Computed values

compound	space group	case	method	work function [eV]
Ru1 Sn3 Sr1 (100) surface	#107	film thickness 9.6 Å	optB86b-vdW	3.99
Pt4 Si3 Sr2 (100) surface	#119	film thickness 4.1 Å	HSEsol	3.70